Simulation summary

Crystal & System & Method & Remark & Result \\
\hline
the aqueous cleavage of the Si-Cl bond of Si(SiH3)3-Cl (a cluster model of silicon after a halogen's etch) by HF & 1 further explicit water, etchant at 1 mol/L, associative path & DLPNO-CCSD(T)/CBS//B3LYP-D4 plus ωB97M-V/SMD solvation & this method missed its lab check; in ωB97M-V/SMD it lies below a neighboring minimum, so is no barrier from that side & G(TS1) − G(separated reactants) for Si–F bond formation with H transfer at 25 °C 57.4 kJ mol⁻¹ \\
Si–O bond cleavage in Si(OH)F$_{2}$-OSiH$_{3}$ (a cluster model of SiO$_{2}$) by F⁻ in aqueous solution & 4 additional explicit H₂O, etchant at 1 mol L⁻¹, associative reaction path & LC-ωPBE-D3(BJ)/SMD//B3LYP-D4 & this method missed its lab check; in ωB97M-V/SMD it lies below a neighboring minimum, so is no barrier from that side; the vibrations don't confirm a saddle & G$_{rel}$ of the 1st TS (forming Si–F bond, 25 °C, zero at separated reactants) 17.3 kJ mol⁻¹ \\
GeH(OH)$_{2}$-GeH$_{3}$ germanium cluster model with its Ge-Ge bond oxidized by H$_{2}$O$_{2}$ and NH$_{3}$ in aqueous solution & extra explicit H2O: 3, etchant: 1 M and preassociated, oxidation: multistep & ωB97M-V/C-PCM//B3LYP-D4 & this method missed its lab check; in ωB97M-V/SMD it lies below a neighboring minimum, so is no barrier from that side & G(TS1) − G(separated reactants) for Ge–O bond formation with H transfer at 25 °C 43.7 kJ mol⁻¹ \\
HF$_{2}$⁻-induced splitting of SiF$_{3}$-OSiH$_{3}$ (SiO$_{2}$ model cluster) at its Si–O bond under aqueous conditions & 3 additional explicit H₂O, etchant at 1 mol L⁻¹, associative reaction path & ωB97M-V/C-PCM//B3LYP-D4 & this method missed its lab check & G(TS1) − G(separated reactants) for Si–F bond formation with H transfer at 25 °C 25.2 kJ mol⁻¹ \\
H$_{3}$O⁺-assisted cleavage of the Hf–O bond by HF in water for the Hf(OH)F$_{2}$-OHf(OH)$_{3}$ cluster model of HfO$_{2}$ & 1 M pre-complexed etchant, +3 explicit H2O, new metal-ligand bond forms first & r2SCAN-D4/SMD//B3LYP-D4 & this method missed its lab check; a structure keeps a stray imaginary mode; includes the metal's uptake of water; the metal may hold too few waters; forms with a further bridge, which can be much lower, were left out & G$_{rel}$ of the 1st TS (forming Hf–F bond, 25 °C, zero at separated reactants) -123.8 kJ mol⁻¹ \\
aqueous H$_{2}$O$_{2}$/H$_{3}$O⁺ oxidation of the In-As bond in the InAs model cluster In(OH)$_{2}$(H$_{2}$O)-AsH$_{2}$ & extra explicit H2O: 3, etchant: 1 M and preassociated, oxidation: multistep & ωB97M-V/SMD//B3LYP-D4 & this method missed its lab check; probably too high, as this functional overestimates saddles with a long O-O bond; includes the metal's uptake of water; the metal may hold too few waters & ΔG$_{rel}$ of the first saddle point vs. separated reactants, new As-O bond with O-O breaking, 25 °C 48.6 kJ mol⁻¹ \\
aqueous cleavage of the Ge-Ge bond of GeH-Ge at a corner of a ten-atom cage cut from germanium and capped with H, as on a (111) face (a cluster model of germanium) by water & in neat water with 3 additional explicit waters, direct route without adduct formation & PBE0-D3(BJ)/SMD//B3LYP-D4 & this method missed its lab check; no saddle was found, so a constrained structure stands in for it & free energy of TS1 (forming Ge-O, breaking Ge-Ge) relative to isolated reactants at 25 °C 168.7 kJ mol⁻¹ \\
aqueous-phase attack of the OH⁻ ion that cleaves the Si–N bond of Si(NH$_{2}$)$_{3}$-NH$_{2}$ (a cluster representing silicon nitride) & 1 additional explicit water molecule(s), etchant 1 mol/L, associative pathway & ωB97M-V/SMD//B3LYP-D4 & this method missed its lab check; with so few waters the separated reactants lie too high, so the etchant seems too reactive & G$_{rel}$ of the 1st TS (forming Si–O bond, 25 °C, zero at separated reactants) 61.7 kJ mol⁻¹; free-energy difference at 25 °C (first intermediate, an adduct, minus separated reactants) 33.6 kJ mol⁻¹; second-intermediate free energy referenced to the free reactants (adduct, 25 °C) 22.3 kJ mol⁻¹; ΔG(separated reactants → adduct IM3) at 25 °C 18.9 kJ mol⁻¹; Gibbs free energy change from the isolated reactants to transition state 3 (silicon–nitrogen bond scission) at 25 °C 29.1 kJ mol⁻¹; ΔG of the product complex vs. separated reactants (25 °C) -32.9 kJ mol⁻¹ \\
Si-H bond cleavage in SiH(SiH$_{3}$)$_{2}$-H (Si cluster model) by aqueous HF & 4 additional explicit H₂O, etchant at 1 mol L⁻¹, associative reaction path & PBE0-D3(BJ)/SMD//B3LYP-D4 & this method missed its lab check; no saddle was found, so a constrained structure stands in for it & G$_{rel}$ of the 1st TS (forming Si–F bond, 25 °C, zero at separated reactants) 78.2 kJ mol⁻¹ \\
aqueous-phase Si-C oxidation of SiF$_{3}$-CH$_{2}$SiH$_{3}$ (cluster model of either SiC or SiCO) by H$_{2}$SO$_{5}$ & extra explicit H2O: 3, etchant: 1 M and preassociated, oxidation: multistep & PBE0-D3(BJ)/SMD//B3LYP-D4 & this method missed its lab check; in ωB97M-V/SMD it lies below a neighboring minimum, so is no barrier from that side & G(TS1) − G(separated reactants) for Si–O bond formation with H transfer at 25 °C 60.8 kJ mol⁻¹ \\
aqueous oxidation of the Si-Si bond of SiH2-SiH2 in the ring SiH2(SiH2)5 (a cluster model of amorphous silicon) by H2O2 & reactants plus 3 explicit H2O, etchant conc. 1 M, multistep oxidative route & LC-ωPBE-D3(BJ)/SMD//B3LYP-D4 & this method missed its lab check; in ωB97M-V/SMD it lies below a neighboring minimum, so is no barrier from that side & Gibbs activation energy ΔG‡ of TS1 measured from the separate reactants (2 H transfers with formation of the Si-O bond, 25 °C) 109.1 kJ mol⁻¹ \\
aqueous oxidation of the Si-Si bond of SiF3-SiH2CH3 (a cluster model of carbon-doped silicon) by H2O2 & reactants plus 3 explicit H2O, etchant conc. 1 M, multistep oxidative route & DLPNO-CCSD(T)/CBS//B3LYP-D4 plus ωB97M-V/SMD solvation & this method missed its lab check; in ωB97M-V/SMD it lies below a neighboring minimum, so is no barrier from that side & G(TS1) − G(separated reactants) for Si–O bond formation with H transfer at 25 °C 49.5 kJ mol⁻¹ \\
Ge–O scission reaction between H$_{3}$PO$_{4}$ and a water-solvated germanium silicate cluster (GeF$_{3}$-OSi(OH)$_{3}$) & 3 additional explicit H₂O, etchant at 1 mol L⁻¹, associative reaction path & ωB97M-V/SMD//B3LYP-D4 & this method missed its lab check; no saddle was found, so a constrained structure stands in for it & G$_{rel}$ of the 1st TS (forming Ge–O bond, 25 °C, zero at separated reactants) 13.9 kJ mol⁻¹ \\
the aqueous oxidation of the Si-Si bond of SiHF-Si on an edge of a ten-atom cage cut from silicon and capped with H, as on a (100) face (a cluster model of silicon) by peracetic acid with HF & 3 further explicit waters, etchant at 1 mol/L, its parts already together, multistep oxidation & r2SCAN-D4/SMD//B3LYP-D4 & this method missed its lab check; in ωB97M-V/SMD it lies below a neighboring minimum, so is no barrier from that side & G(TS1) − G(separated reactants) for Si–O bond formation with H transfer at 25 °C 41.4 kJ mol⁻¹ \\
Si–Si bond cleavage in the silicon cluster model SiH$_{2}$F-SiH$_{3}$ by OH⁻ in the presence of N(CH$_{3}$)$_{4}$⁺ in aqueous solution & associative mechanism, 3 additional explicit waters, preformed etchant complex at 1 mol/L & PBE0-D3(BJ)/SMD//B3LYP-D4 & this method missed its lab check; no saddle was found, so a constrained structure stands in for it; in ωB97M-V/SMD it lies below a neighboring minimum, so is no barrier from that side & G$_{rel}$ of the 1st TS (forming Si–O bond, 25 °C, zero at separated reactants) 24.5 kJ mol⁻¹ \\
aqueous reaction in which the HO$_{2}$⁻ anion oxidizes the silicon–germanium bond of the SiGe model cluster Si(OH)$_{2}$F-GeH$_{3}$ & reactants plus 3 explicit H2O, etchant conc. 1 M, multistep oxidative route & ωB97M-V/C-PCM//B3LYP-D4 & this method missed its lab check; the vibrations don't confirm a saddle & G$_{rel}$ of the 1st TS (forming Si–O bond, 25 °C, zero at separated reactants) 3.2 kJ mol⁻¹ \\
the aqueous cleavage of the Si-Sb bond of SiH2(OH)-SbH2 (a cluster model of antimony-doped silicon) by F⁻ with NH4⁺ & 3 further explicit waters, etchant at 1 mol/L, its parts already together, associative path & ωB97M-V/C-PCM//B3LYP-D4 & this method missed its lab check; the vibrations don't confirm a saddle & G$_{rel}$ of the 1st TS (forming Si–F bond, 25 °C, zero at separated reactants) 38.3 kJ mol⁻¹ \\
aqueous cleavage of the Si-O bond of Si(OH)$_{2}$-O in the ring Si(OH)$_{2}$O(SiH$_{2}$O)$_{3}$ (a cluster model of SiO$_{2}$) by HF & 3 additional explicit H₂O, etchant at 1 mol L⁻¹, associative reaction path & LC-ωPBE-D3(BJ)/SMD//B3LYP-D4 & this method missed its lab check & Gibbs activation energy ΔG‡ of TS1 measured from the separate reactants (3 H transfers with formation of the Si-F bond, 25 °C) 60.0 kJ mol⁻¹; free-energy difference at 25 °C (first intermediate, an adduct, minus separated reactants) 19.7 kJ mol⁻¹; second-intermediate free energy referenced to the free reactants (adduct, 25 °C) 41.4 kJ mol⁻¹; ΔG(separated reactants → H-transfer TS3) at 25 °C 42.9 kJ mol⁻¹; ΔG(separated reactants → adduct IM3) at 25 °C 45.8 kJ mol⁻¹ \\
the aqueous cleavage of the Si-H bond of Si(SiH3)F2-H (a cluster model of silicon) by HF2⁻ with NH4⁺ & 3 further explicit waters, etchant at 1 mol/L, its parts already together, associative path & PBE0-D3(BJ)/SMD//B3LYP-D4 & this method missed its lab check; no saddle was found, so a constrained structure stands in for it & G$_{rel}$ of the 1st TS (forming Si–F bond, 25 °C, zero at separated reactants) 31.9 kJ mol⁻¹ \\
OH⁻-induced splitting of In(OH)$_{2}$(H$_{2}$O)-AsH$_{2}$ (InAs model cluster) at its In–As bond under aqueous conditions & hydrolysis reaction, 3 additional explicit waters, etchant concentration 1 mol/L & r2SCAN-D4/SMD//B3LYP-D4 & this method missed its lab check; includes the metal's uptake of water; the metal may hold too few waters & Gibbs free energy of the 1st TS referenced to reactants at infinite separation, In–As bond cleavage, T = 25 °C 57.0 kJ mol⁻¹ \\
aqueous Si–N cleavage in a silicon nitride cluster model (ring SiF$_{2}$NH(SiH$_{2}$NH), site SiF$_{2}$-NH, etchant H$_{3}$PO$_{4}$) & 3 additional explicit H₂O, etchant at 1 mol L⁻¹, associative reaction path & r2SCAN-D4/SMD//B3LYP-D4 & this method missed its lab check; no saddle was found, so a constrained structure stands in for it & G$_{rel}$ of the 1st TS (forming Si–O bond, 25 °C, zero at separated reactants) 29.1 kJ mol⁻¹ \\
aqueous-phase attack of the HF$_{2}$⁻ ion that cleaves the Si–N bond of SiF$_{3}$-N(SiH$_{3}$)$_{2}$ (a cluster representing silicon nitride) & no additional explicit waters, 1 M etchant, associative pathway & PBE0-D3(BJ)/SMD//B3LYP-D4 & this method missed its lab check; no saddle was found, so a constrained structure stands in for it; in ωB97M-V/SMD it lies below a neighboring minimum, so is no barrier from that side; with so few waters the separated reactants lie too high, so the etchant seems too reactive & G$_{rel}$ of the 1st TS (forming Si–F bond, 25 °C, zero at separated reactants) 29.0 kJ mol⁻¹ \\
cleavage of the Si–Si bond in the Si cluster model Si(SiH$_{3}$)F$_{2}$-SiH$_{3}$ by aqueous F⁻ & 4 additional explicit H₂O, etchant at 1 mol L⁻¹, associative reaction path & DLPNO-CCSD(T)/CBS//B3LYP-D4 plus ωB97M-V/SMD solvation & this method missed its lab check; no saddle was found, so a constrained structure stands in for it & G$_{rel}$ of the 1st TS (forming Si–F bond, 25 °C, zero at separated reactants) 33.0 kJ mol⁻¹; ΔG(TS2, Si–Si cleavage) vs. separated reactants at 25 °C 53.7 kJ mol⁻¹ \\
aqueous oxidation of the Si-Si bond of Si(OH)-Si at a corner of a ten-atom cage cut from silicon and capped with H, as on a (111) face (a cluster model of silicon) by H2SO5 & extra explicit H2O: 3, etchant: 1 M and preassociated, oxidation: multistep & ωB97M-V/SMD//B3LYP-D4 & this method missed its lab check; in ωB97M-V/SMD it lies below a neighboring minimum, so is no barrier from that side & Gibbs activation energy ΔG‡ of TS1 measured from the separate reactants (2 H transfers with formation of the Si-O bond, 25 °C) 81.3 kJ mol⁻¹ \\